scalar-relativistic r²SCAN run on an isolated pair of neutral He and Ni atoms, lowest electronic state found, spin-unrestricted finished: net number of unpaired spins at a separation of 2.4 Å = 2, net number of unpaired spins at a separation of 2.6 Å = 2, net number of unpaired spins at a separation of 2.8 Å = 2
r2SCAN meta-GGA run on α-quartz SiO₂, carbon–sulfur complex (C_Si–S_O), charge 0, C1 symmetry, atom: the defect's C, with 3 O and 1 S as neighbours finished: single-atom spring constant k_max along the stiffest direction with all other atoms clamped = 41.3 eV/Å², middle eigenvalue of the on-site force-constant matrix with all other atoms held fixed = 35.4 eV/Å², smallest eigenvalue of the on-site force-constant matrix with all other atoms held fixed = 29.9 eV/Å²
rev-vdW-DF2 run on Si2 adsorbed on Al/Rh-terminated RhAl(110) (remark: an adsorbate's atoms are at most weakly bonded to each other) finished: q_Bader(ads) = 0.09 e, work function shift on adsorption at 1 adsorbate per 1.01 nm² = -0.11 eV, top harmonic vibrational frequency of the adsorbed species = 301 cm⁻¹
ωB97M-V//ωB97X-D3(BJ) run on dissociative electron attachment to gas-phase Bi(SiH₃)₂ producing Bi(SiH₃)⁻ and SiH₃ (remark: not checked against measurements) finished: 0 K thermochemical threshold energy = 0.42 eV
PBE0-D3(BJ)//ωB97X-D3(BJ) run on the gas-phase ligand exchange Cu(dmap)2 + AlH3 → CuH(dmap) + AlH2(dmap), dmap: 1-dimethylamino-2-propoxide (remark: not checked against measurements) finished: H(products) − H(reactants) at 298 K = -93.5 kJ/mol
r2SCAN meta-GGA run on Mn at the coincidence interface of Cu(111) with N-terminated TiN(111), most stable site, one solute atom per 0.66 nm², matched at 4:3 surface cells, rotated by 30°, TiN strained by -2.4% and -2.4% (remark: an idealized interface, with no sites tried inside the TiN) finished: solute-to-nearest-N distance for the Mn solute = 2.03 Å, solute-to-nearest-Cu distance for the Mn solute = 2.53 Å, net Bader charge of the Mn solute = 1.03 e, m_Hirshfeld of the Mn solute = 3.78 μB, Mn solute Voronoi volume = 11.0 Å3
HISS run on diamond cubic Si (Fd3̄m, #227), interstitial iridium atom, net spin 0 μB at charge +1 and 1 μB at charge 0 (remark: the spin is unsure) finished: mass-weighted atomic displacement between the relaxed +1 and 0 charge states = 2.17 amu^½ Å, largest single-atom relaxation between charge states +1 and 0 = 0.12 Å
a collision-limit estimate on r²SCAN-D4//PBE0-D3(BJ) with Lindemann falloff run on the gas-phase reaction SiBrCl3 → SiCl3 + Br (remark: not checked against measurements) finished: upper bound on the rate constant as log10(k/s⁻¹), 300 °C, 100 Pa N₂ = -17.4
LAK on r²SCAN geometries run on low-density amorphous InGaZnO₄ (5.24 g/cm³), O atom (bonded to 2 In and 2 Zn; 2.82 Å from the defect) at an O vacancy (charge 0; the missing O was bonded to 1 Ga and 3 Zn; nearest metals Ga at 1.6 Å, Zn at 1.7 Å, Zn at 2.5 Å, Zn at 2.6 Å and Zn at 3.7 Å) (remark: such values missed their lab check; a learned potential made the glass) finished: electric quadrupole coupling constant C_Q of the O-17 nucleus = 3.18 MHz
r²SCAN+rVV10//rev-vdW-DF2 run on cyclo[CH(SiCl₂)CHCHCHCH]* -> (Cp)* + SiCl₂* on Si-terminated CoSi₂(111) (remark: the same calculation in rev-vdW-DF2 missed its lab check) finished: E_a from the adsorbed reactant = 0.42 eV
PBE0-D3(BJ)//ωB97X-D3(BJ) run on gas-phase ion-pair formation e⁻ + Al(C5Me5)Me → Al(C5Me5)⁺ + CH3⁻ + e⁻ (remark: not checked against measurements) finished: 0 K thermochemical threshold energy = 8.14 eV
r²SCAN ΔSCF on r²SCAN+rVV10 geometries run on (101̄0)-oriented β-Si₃N₄ with surface concentrations of 4.5 × 10¹⁴ NH₂/cm² and 4.5 × 10¹⁴ NH/cm², O atom (bonded to N and Si of the surface; accepting 2 H bonds from N) of reacted atomic O (turned into H2NO (with NH2 from the slab, on Si)), coverage 0.76 per nm² (remark: its lab check passed, but had no case like this; other products may be lower) finished: O 1s XPS binding energy referred to the vacuum level of the surface before adsorption and calibrated to a single measured peak = 536.87 eV